DFT results

[r2SCAN] Cu2HfIn (Fm-3m), (211) surface: surface energy = 1.67 J/m²
[r2SCAN] InSc2S4(311) slab (Fd-3m): surface energy = 0.47 J/m²
[r2SCAN+rVV10] ordered Mg0.2Hg0.8Te(312) slab (I-4): surface energy = 0.30 J/m²
[r2SCAN+rVV10] ordered CdSe0.8S0.2(11-21) slab (P3m1): surface energy = 0.51 J/m²
[r2SCAN+rVV10] MoYN3(010) slab (C2/c): surface energy = 1.30 J/m²
[r2SCAN] HgCa3O4(021) slab (Pmmn): surface energy = 0.50 J/m²
[r2SCAN] Ni2SrF6(2-1-12) slab (P-31m): surface energy = 0.64 J/m²
[r2SCAN] AgLaCaF6(11-20) slab (P3): surface energy = 0.73 J/m²